Calculated properties

Crystal & Space group & Case & Method & Remark & Result \\
\hline
amorphous In-Ga-Zn oxide (In:Ga:Zn = 2:1:2) & - & Ga atom (neighbours O at 1.85, 1.89 and 1.94 Å; H at 1.54 Å; nearest metal Ga at 2.99 Å; 1.54 Å from the defect) at an O vacancy holding one H (charge +1; as H on metal; the missing O was bonded to 1 In and 2 Ga; nearest metals Ga at 2.1 Å, Ga at 2.4 Å, In at 2.7 Å, Zn at 3.2 Å and Zn at 3.2 Å) & HSE06 ΔSCF on r2SCAN geometries & not checked against measurements; a learned potential made the glass; without the cell's charged background, about 0.2 eV higher per unit of positive charge & core-level Ga 2p binding-energy shift (relative to its element's mean in the defect-free film) 0.13 eV \\
NO adsorbed on N-terminated ε-TaN(10-11) & - & - & detailed balance with unit sticking on rev-vdW-DF2 & this method missed its lab check on binding energies & log10 of the desorption rate constant in s⁻¹ (200 °C) -29.2; log10 of the desorption rate constant in s⁻¹ (300 °C) -21.1; log10 of the desorption rate constant in s⁻¹ (400 °C) -15.5 \\
wurtzite GaN with Mg on 8.33% of the cation sites and Ti on 8.33% of the cation sites & - & stress-free, one quasi-random Ga40Mg4Ti4N48 cell, single domain & LDA & not checked against measurements & piezoelectric constant e33 1.05 C/m²; piezoelectric constant e31 -0.47 C/m²; piezoelectric constant e15 -0.28 C/m²; piezoelectric constant e31,f of a clamped film -0.80 C/m² \\
reaction W((CH3)3CN)2* + O* → W(CH3C(CH2)(CH3)N)((CH3)3CN)* + OH* on W(110) & - & - & optB88-vdW//rev-vdW-DF2 & the same calculation in rev-vdW-DF2 missed its lab check & activation barrier from the separately adsorbed reactants 1.73 eV \\
orthorhombic ScSi & Cmcm & Sc$_\text{Si}$ & PBEsol + dilute-defect thermodynamics with r2SCAN vibrations & not checked against measurements & log10 of the equilibrium concentration per lattice site at 400 °C (stoichiometric crystal) -29.7; log10 of the equilibrium concentration per lattice site at 400 °C (0.2 at.% excess Sc) -2.9; log10 of the equilibrium concentration per lattice site at 400 °C (0.2 at.% excess Si) -44.7 \\
Mo-site Cu in the (112)[1-10] symmetric tilt GB of MoSi$_2$ (C11b) & - & GB solute coverage = 1.22 atoms nm⁻² & r2SCAN + Landauer transport & this method missed its lab check on pure metals' clean boundaries; the functionals differ widely on the added resistance; may not be converged; sensitive to the cell, as the crystal has few channels & specific resistance added to the clean boundary's -2.4 fΩ m²; specific resistance 12.5 fΩ m²; mean electron reflection probability 61.8 %; Landauer conductance per area 0.04952 ×10¹⁵ S/m² \\
electron-induced dipolar dissociation of gaseous CH$_3$CF$_2$CH$_3$ into F⁻ and CH$_3$CFCH$_3$⁺ & - & parent molecule: 2,2-difluoropropane & B2GP-PLYP-D3(BJ)//ωB97X-D3(BJ) & not checked against measurements & thermochemical threshold energy at 0 K 8.84 eV \\
Ru(0001) with one hcp-bound O atom per four top-layer Ru atoms (2×2 periodicity) & - & surface Ru atom (bonded to O and 9 Ru, and to N of the adsorbate; 1.1 Å below the adsorbate-free surface's top heavy atom; one of 2 alike) beside intact adsorbed benzotriazole, at a coverage of 0.99/nm² & RPBE ΔSCF on r2SCAN+rVV10 geometries & its lab check passed, but had no case like this & core-level Ru 3d5/2 binding energy (from the Fermi level, calibrated to one measured line) 280.06 eV; core-level Ru 3d5/2 binding-energy shift (relative to the substrate's own line) 0.07 eV \\
an extra Rh atom in hydrogenated amorphous silicon nitride (SiN:H) with 20% H & - & mean over cells' lowest sites & r2SCAN+rVV10 on r2SCAN geometries & not checked against measurements; the glass is a bond-switching model; the guest binds to a flaw of the glass in some cells & transition level above valence band (+2/+1) 0.13 eV \\
gas-phase dissociative ionization e⁻ + VO(OMe)2 → VO(OMe)⁺ + OCH3 + 2 e⁻ & - & - & B2GP-PLYP-D3(BJ)//ωB97X-D3(BJ) & not checked against measurements & thermochemical threshold energy at 0 K 11.88 eV \\
Ga$_2$O$_3$ in the amorphous state & - & O atom (neighbours Ga at 1.80 Å (which has 4 O), Ga at 1.81 Å (5 O), Ga at 1.93 Å (5 O); H at 2.21 Å; 2.21 Å from the defect) at interstitial H (charge 0; as H on metal; nearest metals Ga at 1.8 Å, Ga at 2.2 Å, Ga at 2.6 Å, Ga at 2.8 Å and Ga at 3.4 Å) & HSE06 on r2SCAN geometries & a learned potential made the glass; this form is never the stable one in HSE06 & net s spin on the atom (in its PAW sphere) 0.003 electrons; net p spin on the atom (in its PAW sphere) 0.037 electrons \\
4H-SiC & P6$_3$mc & N$_\text{C}$–N$_\text{i}$, 4H polytype, charge state 0, point group Cs & HSE06 at r2SCAN's lattice & - & bond length N-N (at the defect) 1.396 Å \\
monoclinic HfO2(001) between Ti3AlC(001) electrodes & - & O atom (bonded to 3 Hf at 2.05 to 2.19 Å and 1 La at 2.55 Å; bonded to the added La; 4.2 Å into the monoclinic HfO2(001) from the electrode's outer plane) at La on Hf's site (2.8 Å into the monoclinic HfO2(001) from the electrode's outer plane) in a stack & r2SCAN ΔSCF & atoms' shifts narrowly missed their lab check; one small model of the interface; the stack's own moments are left out & core-level O 1s binding-energy shift (relative to the same atom without the defect) -0.29 eV \\
reaction Mo(Cp)* → Mo* + (Cp)* on Si-terminated Mo3Si(110) & - & - & RPBE//rev-vdW-DF2 & - & activation barrier from the adsorbed reactant 2.75 eV \\
gas-phase dissociative ionization e⁻ + InH(NMe2) → InH⁺ + NMe2 + 2 e⁻ & - & - & PBE0-D3(BJ)//ωB97X-D3(BJ) & not checked against measurements & thermochemical threshold energy at 0 K 8.97 eV \\
a-In-Ga-Zn-O (In:Ga:Zn = 2:2:1) containing an F_i defect & - & fluoride site in the -1 state, F–cation distances 2.01 Å (Zn), 2.24 Å (In), 2.27 Å (In), E$_F$ at the CB edge, vs. ½F$_2$ & DD-PBE0 & a learned potential made the glass; not checked against measurements; one site in one model & formation energy (charge -1) -4.25 eV \\
single Ta-for-Rh substitution 2.3 Å under the mixed Al–Rh termination of RhAl(110) & - & - & r2SCAN+rVV10 on rescaled rev-vdW-DF2 geometries & the same calculation in rev-vdW-DF2 missed its lab check on pure metals & substitution energy (Ta taken from solid Ta, Rh returned to solid Rh) 2.70 eV; segregation energy (from the like site 4.3 Å deep, negative if this site is favored) -1.11 eV \\
w-GaN:Gd with Gd at 16.7% of cation sites & - & (0001) film with ε$_{xx}$ = ε$_{yy}$ = -1% in the film plane, one Ga$_{40}$Gd$_8$N$_{48}$ SQS supercell, all dipoles reversed together via the layered hexagonal structure & r²SCAN & - & spontaneous polarization (half the charge switched along c) 124.8 μC/cm² \\
InGaZnO$_4$ in the amorphous state & - & Zn atom (neighbours O at 1.88, 1.88 and 1.89 Å; nearest metal Zn at 3.07 Å; 2.21 Å from the defect) at an O vacancy (charge +2; the missing O was bonded to 2 In and 2 Zn; nearest metals Zn at 2.2 Å, In at 2.3 Å, In at 2.4 Å, Zn at 2.5 Å and Zn at 3.4 Å) & LAK on r2SCAN geometries & such values missed their lab check; a learned potential made the glass & quadrupole coupling C_Q of ⁶⁷Zn 59.3 MHz; field-gradient asymmetry η 0.18 \\
thermal ALD cycle Rh(acac)(CO)$_2$ / purge / O$_3$ / purge for Rh on Rh(111) & - & doses: 10 Pa for 2 s then 100 Pa for 10 s, with 5 s purges, acac: acetylacetonate & a mean-field microkinetic model on r2SCAN+rVV10//rev-vdW-DF2 (worse than guessing on published processes) & this model missed its lab check; the model has no sink for the precursor's carbon, so any that stays limits growth; the slab's lower magnetic state isn't used; self-limited growth & net Rh growth per cycle (200 °C) 4.3 atoms/nm²; net Rh growth per cycle (300 °C) 4.8 atoms/nm² \\
amorphous In-Ga-Zn oxide (In:Ga:Zn = 1:3:6) & - & O atom (bonded to 1 Ga and 2 Zn; 2.69 Å from the defect) at an O vacancy holding one H (charge -1; as H on metal; the missing O was bonded to 2 Ga and 2 Zn; nearest metals Ga at 1.3 Å, Zn at 1.8 Å, Zn at 2.0 Å, Zn at 3.1 Å and Ga at 3.6 Å) & r²SCAN & such values missed their lab check; a learned potential made the glass; metals trap two of the electrons, and in HSE06 such forms are almost never as stable as charge +1; includes a lasting rearrangement of the glass & quadrupole coupling C_Q of ¹⁷O 5.59 MHz; field-gradient asymmetry η 0.48 \\
amorphous Si3N4 with 4.3 NH2 and 4.3 NH per nm² & - & reaction [C4H8O]* + Mo(PhEt)2 → [C4H8O]Mo(PhEt)* + PhEt (Mo(PhEt)2 = bis(ethylbenzene)molybdenum) at a full inhibitor layer of butanal (bound by butanal → C4H8O*; 0.9 per nm²), 1.16 nm² cell & r2SCAN+rVV10 & not checked against measurements; its edge-sharing tetrahedra may be unusually reactive; one patch of a glass that a learned potential made; the slab has a lower form & reaction energy (from the separated reactants to the adsorbed products) 0.24 eV; reaction energy (from the separated reactants to the separated products) 1.13 eV \\
product complex of the gas-phase ligand exchange Ru(Me-amd)2(CO)2 + Si2H6 → RuH(Me-amd)(CO)2 + CH3NC(CH3)N(CH3)SiH2SiH3 & - & singlet; Me-amd: N,N'-dimethylacetamidinate & PBE0-D3(BJ)//ωB97X-D3(BJ) & not checked against measurements & enthalpy at 298 K relative to the separated reactants -73.9 kJ/mol \\
cubic ZnTe & F-43m & Ca_Zn at the (111) intrinsic stacking fault, charge state 0 & r²SCAN & not checked against measurements & segregation energy (on the site nearest the fault plane, negative if bound) -0.098 eV; change in the fault energy per 1% of sites (estimated for a dilute random solution) -1.3 mJ/m² \\